GeSiO4 in Cmmm, on the lattice of SnSiO4 by DFT-PBE => frequency of the lowest Γ-point optical mode (negative values denote imaginary frequencies) 125.8 1/cm
Bi2Te2Se, sheet, +1.6% biaxial strain in its plane by MACE-MPA-0 (machine-learned potential) => frequency of the lowest Γ-point optical mode (negative values denote imaginary frequencies) 34.92 1/cm
hexagonal WMoTe4 in P-6m2, (0001)-plane biaxial strain: +3% by rev-vdW-DF2 => frequency of the lowest Γ-point optical mode (negative values denote imaginary frequencies) 23.45 1/cm
orthorhombic GeHfO4 in Cmmm, ε = -2.4% along [001], all other strain components zero by DFT-PBE => frequency of the lowest Γ-point optical mode (negative values denote imaginary frequencies) 117.9 1/cm
trigonal In5Al3N4P4 in P3m1 by PET-OMAD-S+D3(BJ) (machine-learned potential) => frequency of the lowest Γ-point optical mode (negative values denote imaginary frequencies) 25.83 1/cm
rock salt MgS, -0.5% strain applied along the [001] axis by DFT-PBEsol => frequency of the lowest Γ-point optical mode (negative values denote imaginary frequencies) 241.0 1/cm, mean electronic dielectric constant ε_∞ 5.479, orientationally averaged refractive index in the long-wavelength limit 2.341, extraordinary minus ordinary refractive index -0.002 [experimental value: unstrained MgS (Fm-3m): refractive index = 2.271 (at 589 nm, 298 K); unstrained MgS (rock-salt, Fm-3m): electronic permittivity = 5.11]
cubic MnCoAgSn in F-43m by DFT (LDA) => frequency of the lowest Γ-point optical mode (negative values denote imaginary frequencies) 111.4 1/cm
monoclinic BiNbTe5 in Pm by PET-OMat-S (machine-learned potential) => frequency of the lowest Γ-point optical mode (negative values denote imaginary frequencies) -84.35 1/cm
orthorhombic Li2AuP in Cmcm by PBE+D3 => frequency of the lowest Γ-point optical mode (negative values denote imaginary frequencies) -65.59 1/cm
tetragonal Co2Ni3Cu3 in P4mm by SevenNet-0 (machine-learned potential) => frequency of the lowest Γ-point optical mode (negative values denote imaginary frequencies) 62.03 1/cm
WMoS2Se2, sheet, uniaxial Δa/a_0 = +1.6%, with a the shortest lattice vector by PET-MAD-S 1.6+D3(BJ) (machine-learned potential) => frequency of the lowest Γ-point optical mode (negative values denote imaginary frequencies) 119.0 1/cm
CaF2 in Fm-3m, -0.75% uniaxial strain along [110] by PBE+D3(BJ) => frequency of the lowest Γ-point optical mode (negative values denote imaginary frequencies) 242.9 1/cm
half-Heusler ScPdSb by DFT-PBEsol => frequency of the lowest Γ-point optical mode (negative values denote imaginary frequencies) 174.7 1/cm
TiAgAl2 in P4/mmm by PET-OMat-S (machine-learned potential) => frequency of the lowest Γ-point optical mode (negative values denote imaginary frequencies) 139.1 1/cm
trigonal TaSiC2 in P3m1 by PET-MAD-S 1.6 (machine-learned potential) => frequency of the lowest Γ-point optical mode (negative values denote imaginary frequencies) 84.19 1/cm
rhombohedral BiPSeTe2 in R3m by PET-OMat-S+D3(BJ) (machine-learned potential) => frequency of the lowest Γ-point optical mode (negative values denote imaginary frequencies) 48.16 1/cm